Simulation summary

## ZrTi3Pb2O4 (Amm2)
DFT (r2SCAN) results
N(E) within ~0.4 eV of EF: 0.553 states/eV per atom
spin polarization near the Fermi level: 67.53 %
highest Gamma-point phonon wavenumber of the calculated cell: 613.0 cm⁻¹
maximum site-projected spin moment: 0.795 Bohr magnetons
ΔE_mix vs. I4/mmm Zr2PbO2 and I4/mmm Ti2PbO2: -0.994 meV per atom

## WZrO4 (Pc, monoclinic)
TASK results
N(E) within ~0.4 eV of EF: 0.307 states/eV per atom

## cobalt(II) sulfide (F-43m, cubic)
hybrid DFT (HSE06) results
N(E) within ~0.4 eV of EF: 0.839 states/eV per atom
highest Gamma-point phonon wavenumber of the calculated cell: 426.0 cm⁻¹

## FeV (C2/c, monoclinic)
DFT (r2SCAN) results
remark: doubtful
N(E) within ~0.4 eV of EF: 0.781 states/eV per atom
spin polarization near the Fermi level: 33.51 %
highest Gamma-point phonon wavenumber of the calculated cell: 329.5 cm⁻¹
maximum site-projected spin moment: 2.375 Bohr magnetons
experiment: FeV (Pm-3m): ordered moment 0.91 μB (for Fe, ordered alloy, average Fe moment)

## LaCaBa10 (I4/mmm, tetragonal), (100)-plane biaxial strain: -1%
DFT-PBEsol results
N(E) within ~0.4 eV of EF: 1.486 states/eV per atom
E_strain: 0.875 meV per atom
mean in-plane stress σ∥ (positive = tensile): -0.264 GPa

## PdNi2Zn3 (P4/mmm)
rev-vdW-DF2 results
N(E) within ~0.4 eV of EF: 0.369 states/eV per atom

## TaZrY2As2 (Immm, orthorhombic)
hybrid DFT (HSE06) results
N(E) within ~0.4 eV of EF: 0.639 states/eV per atom
highest Gamma-point phonon wavenumber of the calculated cell: 244.2 cm⁻¹
ΔE_mix vs. I4/mmm YZrAs and I4/mmm YTaAs: 17.14 meV per atom

## IrTi (Cmmm, orthorhombic)
rMS-RPBEl results
N(E) within ~0.4 eV of EF: 0.672 states/eV per atom

## Sn2WMoSe8 (P3m1), on the lattice of Sn2WMoS8
rVV10 results
N(E) within ~0.4 eV of EF: 0.352 states/eV per atom

## Ga3Ba2Si (P6/mmm, hexagonal), (11-20)-plane biaxial strain: -3%
rSCAN results
N(E) within ~0.4 eV of EF: 0.441 states/eV per atom

## AgLaMgGe2 (F222, orthorhombic)
OFR2 results
N(E) within ~0.4 eV of EF: 0.432 states/eV per atom

## CrSn2 (I4/mmm)
DFT-PBEsol results
remark: doubtful: it relaxed to a cell whose proportions differ from the given one's by over 8%
N(E) within ~0.4 eV of EF: 0.614 states/eV per atom